Task: estimate the r²SCAN result for the orthorhombic In3Zr10Sb3 (100) surface (Fmm2, #42).
Answer: surface energy γ 1.5 J m⁻²

Task: estimate the r²SCAN result for the rhombohedral Ti11B24As (01-12) surface (R-3m, #166).
Answer: surface energy γ 2.8 J m⁻²

Q: What does GGA-PBEsol give for the (102) surface of YWC2 (Pnma)?
A: The surface energy γ is 2.0 J m⁻².

Q: What does r²SCAN give for the tetragonal SrBaLi2H6 (110) surface (P4/mmm, #123) (remark: may be polar)?
A: The surface energy γ is 1.5 J m⁻².